Task: estimate the DD-r2SCAN result for Cr$_{\mathrm{Al}}$ in α-Al$_{2}$O$_{3}$ (energetically preferred configuration in each charge state) (remark: the supercell may bias an open shell's anisotropy; not checked against measurements).
Answer: slope of the formation energy with tensile biaxial strain in the (001) plane (charge +1, Fermi level at the valence band top) 32 meV/% and slope of the formation energy with tensile strain under uniaxial stress along [100] (charge +1, Fermi level at the valence band top) 11 meV/%

Task: estimate the ωB97M-V//ωB97X-D3(BJ) result for the gas-phase dissociation AlMe3(PMe3) → AlMe2(PMe3) + CH3 (remark: not checked against measurements).
Answer: bond dissociation energy at 0 K 3.69 eV